When the reaction O-WF5* + AcOH → O-WF4(OAc)* + HF (co-reactant's ligand exchange; following O-H* + WF6 → O-WF5* + HF; the grafted W is bonded to one O of the surface) on α-cristobalite SiO2(101) with 4.9 single silanols per nm² (1.63 nm² cell) is calculated with transition-state theory on HSE06-D3(BJ)//r2SCAN+rVV10 with a ωB97M-V cluster correction (remark: r2SCAN+rVV10 missed its lab check on barriers; a lower path may exist), the log10 of the gas-surface reaction rate per available site (s⁻¹) at a reactant partial pressure of 1 Torr and 100 °C is -4.0, the log10 of the gas-surface reaction rate per available site (s⁻¹) at a reactant partial pressure of 1 Torr and 200 °C is -3.3, the log10 of the gas-surface reaction rate per available site (s⁻¹) at a reactant partial pressure of 1 Torr and 300 °C is -2.9, the log10 of the gas-surface reaction rate per available site (s⁻¹) at a reactant partial pressure of 1 Torr and 400 °C is -2.5, the log_10 k(100 °C) for barrier crossing by the adsorbed reactant (k in s⁻¹) is -3.8 and the log_10 k(200 °C) for barrier crossing by the adsorbed reactant (k in s⁻¹) is -0.6.
When the ligand transfer F* + SiF3Cl → Cl* + SiF4, which hands Cl to a top Ga atom (originally bonded to 3 F and 2 O) on fluorine-passivated β-Ga2O3(010) with 11.6 fluorine atoms per nm² (1.37 nm² cell) is calculated with transition-state theory on HSE06-D3(BJ)//r2SCAN+rVV10 (remark: r2SCAN+rVV10 missed its lab check on barriers; the barrier may be largely the molecule's release from another site; the surface is metastable, as it has a lower form), the base-10 logarithm of the forward rate per unoccupied site in s⁻¹, from the gas at 1 Torr, 150 °C is 2.6, the base-10 logarithm of the forward rate per unoccupied site in s⁻¹, from the gas at 1 Torr, 250 °C is 2.1, the base-10 logarithm of the forward rate per unoccupied site in s⁻¹, from the gas at 1 Torr, 350 °C is 1.8, the base-10 logarithm of the forward rate constant in s⁻¹ at 150 °C, with the adsorbed state as the initial state is 7.0, the base-10 logarithm of the forward rate constant in s⁻¹ at 250 °C, with the adsorbed state as the initial state is 8.1 and the base-10 logarithm of the forward rate constant in s⁻¹ at 350 °C, with the adsorbed state as the initial state is 8.8.
When the etch step CCl4(g) → CCl3 (on 1 Si) + Cl (on 1 Si) (CCl4 breaking its C-Cl bond) on bare Si(111)-(2×2) with adatoms and rest atoms (1.54 nm² cell) is calculated with transition-state theory on rev-vdW-DF2//r2SCAN+rVV10 (remark: not checked against measurements), the base-10 logarithm of the forward rate per unoccupied site in s⁻¹, from the gas at 1 Torr, 600 °C is 4.4, the base-10 logarithm of the forward rate constant in s⁻¹ at 25 °C, with the adsorbed state as the initial state is 10.0, the base-10 logarithm of the forward rate constant in s⁻¹ at 250 °C, with the adsorbed state as the initial state is 11.1 and the base-10 logarithm of the forward rate constant in s⁻¹ at 600 °C, with the adsorbed state as the initial state is 11.7.
When the etch step CHF3(g) → CF2 (near the surface, with no covalent bond to it) + F (on 2 Zr) + H (on 1 O) (CHF3 breaking its C-F bond) on adsorbate-free m-ZrO2(001) (1.07 nm² cell) is calculated with transition-state theory on r2SCAN+rVV10 (remark: not checked against measurements; other bonds change too; the surface is metastable, as it has a lower form), the base-10 logarithm of the forward rate per unoccupied site in s⁻¹, from the gas at 1 Torr, 25 °C is 1.5, the base-10 logarithm of the forward rate per unoccupied site in s⁻¹, from the gas at 1 Torr, 250 °C is 1.6, the base-10 logarithm of the forward rate per unoccupied site in s⁻¹, from the gas at 1 Torr, 600 °C is 1.9, the base-10 logarithm of the forward rate constant in s⁻¹ at 25 °C, with the adsorbed state as the initial state is 2.4, the base-10 logarithm of the forward rate constant in s⁻¹ at 250 °C, with the adsorbed state as the initial state is 6.7 and the base-10 logarithm of the forward rate constant in s⁻¹ at 600 °C, with the adsorbed state as the initial state is 9.1.
We ran transition-state theory on RPBE//r2SCAN+rVV10 on the reaction NH3(g) → NH2* + H* (dissociative adsorption; NH2 goes to the Ga atom and H to the As atom) at two bonded surface atoms (bare Ga and bare As) on clean GaAs(110) surface (1.35 nm² cell) (remark: r2SCAN+rVV10 missed its lab check on barriers) and found that its log10 of the rate in s⁻¹ per unoccupied site for gas-phase reactant at 1 Torr crossing the barrier at 400 °C is -7.6, its log10 of the rate in s⁻¹ per unoccupied site for gas-phase reactant at 1 Torr crossing the barrier at 550 °C is -5.7, its log10 of the rate in s⁻¹ per unoccupied site for gas-phase reactant at 1 Torr crossing the barrier at 700 °C is -4.4, its base-10 logarithm of the rate constant (s⁻¹) at 400 °C, with the adsorbed state as the initial state is -1.4, its base-10 logarithm of the rate constant (s⁻¹) at 550 °C, with the adsorbed state as the initial state is 1.2 and its base-10 logarithm of the rate constant (s⁻¹) at 700 °C, with the adsorbed state as the initial state is 3.1.
When the etch step (*Ge)2(*GeF)GeF + HCl(g) → (*Ge)2GeClF + *GeHF (HCl breaking the Ge-Ge dimer bond) on Ge(100)-(2×1), with one F on each dimer atom (1.28 nm² cell) is calculated with transition-state theory on rev-vdW-DF2//r2SCAN+rVV10 (remark: r2SCAN+rVV10 missed its lab check on barriers), the log10 of the forward rate per vacant site (s⁻¹) from the gas at a reactant partial pressure of 1 Torr and 25 °C is -7.3, the log10 of the forward rate per vacant site (s⁻¹) from the gas at a reactant partial pressure of 1 Torr and 250 °C is -2.7, the log10 of the forward rate per vacant site (s⁻¹) from the gas at a reactant partial pressure of 1 Torr and 600 °C is -0.2, the log10 of the forward rate constant (s⁻¹) at 25 °C, starting from the adsorbed reactant is -2.1, the log10 of the forward rate constant (s⁻¹) at 250 °C, starting from the adsorbed reactant is 4.3 and the log10 of the forward rate constant (s⁻¹) at 600 °C, starting from the adsorbed reactant is 7.7.